| Formula | System | Theory | Remark | Change in the vacuum energy level from the adsorbate-free to the adsorbate-covered surface [eV] |
|---|---|---|---|---|
| hydroxylated α-cristobalite SiO$_2$(101) (single silanols, 4.9 OH/nm²) | adsorbed product of the step O-H* + Hf(MeCp)2Me(OMe) → O-Hf(MeCp)Me(OMe)* + MeCpH, coverage 0.61 × 10¹⁴ cm⁻² | r2SCAN on r2SCAN+rVV10 geometries | the product may have lower forms | -0.50 |